DFT results

Crystal & Symmetry & System & Theory & Result \\
\hline
Sn2InSbSe5 & Cm & - & PET-OMat-S (machine-learned potential) & atomic volume 29 Å³/atom \\
Pt4Os & No. 166 & V_Pt (q = 0) center (next to 12 Pt), 35-atom supercell & DFT (PBEsol) & DOS near EF (about ±0.4 eV) 1.127 states/eV per atom \\